{"compound": "amorphous In-Ga-Zn-O (In:Ga:Zn = 10:1:1)", "system": "hydroxyl's O at interstitial H (charge +1)", "method": "r2SCAN with half a core hole", "remark": "such values missed their lab check; a learned potential made the glass; some sites aren't minima in HSE06; some sites include a lasting rearrangement of the glass", "scatter (1σ) of the shift of the centroid of the O K-edge absorption (over 28 sites) [eV]": 0.22, "shift of the centroid of the O K-edge absorption (relative to the same atom without the defect, mean over the 6 sites where it's bonded to 2 In) [eV]": 1.51, "shift of the centroid of the O K-edge absorption (relative to the same atom without the defect, mean over the 7 sites where it's bonded to 2 In and 1 Zn) [eV]": 1.48, "shift of the centroid of the O K-edge absorption (relative to the same atom without the defect, mean over the 13 sites where it's bonded to 3 In) [eV]": 1.48}